Simulation summary

We ran EAM (force field) on TiCoAl (space group P63/mmc) (remark: doubtful: it relaxed to a cell whose proportions differ from the given one's by over 8%) and found that its elastic modulus C44 is 7.83 GPa, its ν_VRH is 0.402, its longitudinal sound speed in the polycrystalline material is 4.918 km s⁻¹, its polycrystalline transverse sound velocity is 1.995 km s⁻¹ and its Debye temperature ΘD from the average sound velocity is 271.2 K.

When a Va_Tl^× center in Cs4TlBi3 (space group Pmm2, No. 25) (32-atom host supercell, chemical potentials taken from the elemental phases) is calculated with PET-OMat-S (machine-learned potential), the defect formation enthalpy ΔHf is 0.61 eV.

We ran DFT-PBEsol on a (001) film of PbCl2 (~9 Å thick) and found that its IP is 6.75 eV.

When Lu substituting for Pt in fluorite-type PtAl2 (space group Fm-3m) (1 in 16) is calculated with TM (remark: doubtful: it includes the strain energy of another functional's geometry), the ΔE_sub is 2.42 eV.

When an Y_Sr center (9-fold site) in Sr4Nb3O10 (space group I4/mmm, No. 139) (on 1 of 8 sublattice sites) is calculated with r²SCAN+SOC, the mean density of states in a window of roughly ±0.4 eV centred on EF is 0.282 states/eV per atom.

When the (0 1 0) surface of Cu2HfS3 (space group P2_1/m, No. 11) (9.1 Å thick) is calculated with optB88-vdW (remark: doubtful: it includes the strain energy of another functional's geometry), the surface energy γ is 0.76 J m-2.

When the (0 1 0) surface of ordered Sr0.2Ca0.8O (space group C2/m, No. 12) (6.8 Å thick) is calculated with DFT-HSE06, the IP is 4.38 eV.

We ran SevenNet-l3i5 (machine-learned potential) on Pd substituting for Ta (site 2 of 2) in 4Hb-TaSe2 (space group P63/mmc) (1 in 12) (remark: doubtful: it includes the strain energy of another functional's geometry) and found that its ΔE_sub is 1.41 eV.

We ran vdW-DF2 on a N_O center (site 4 of 4) in haradaite (SrVSi2O7) (on 1 of 28 sublattice sites) and found that its theoretical largest energy gap near the Fermi level is 1.714 eV and its theoretical highest occupied to lowest unoccupied eigenvalue gap is 0.576 eV.

We ran DFT (LDA) on the (0 1 0) surface of AgInTe2 (space group Pna2_1, No. 33) (4.5 Å thick) and found that its IP is 5.57 eV.

We ran SevenNet-l3i5 (machine-learned potential) on a neutral In vacancy (site 4 of 5) in In5GaAs4Sb2 (space group Pmm2) (24-atom cell, from the pure elements) and found that its defect formation enthalpy ΔHf is 1.50 eV.

We ran DFT-HSE06 on a Cl_S center in CdZn2STe2 (space group Imm2, No. 44) (on 1 of 5 sublattice sites) and found that its theoretical largest energy gap near the Fermi level is 1.646 eV and its theoretical highest occupied to lowest unoccupied eigenvalue gap is 0.000 eV.

We ran DFT-PBEsol on Cr2MoVO6 (space group R3, No. 146) and found that its mean density of states in a window of roughly ±0.4 eV centred on EF is 0.365 states/eV per atom, its electron spin polarization in an energy window around EF is -75.56 % and its maximum local spin moment is 1.803 μB.

When the (0 0 1) surface of ScZrGe (space group P4/nmm, No. 129) (15.0 Å thick) is calculated with rev-vdW-DF2 (remark: doubtful: it includes the strain energy of another functional's geometry), the surface energy γ is 1.09 J m-2.

When Sb substituting for W in WP2 (space group Cmc21) (1 in 12) is calculated with DFT-PBEsol, the mean density of states in a window of roughly ±0.4 eV centred on EF is 0.250 states/eV per atom.

We ran r²SCAN+SOC on a neutral Sr interstitial in Sr3Ru4Sn4 (space group I-42m) (33-atom cell) and found that its mean density of states in a window of roughly ±0.4 eV centred on EF is 0.648 states/eV per atom.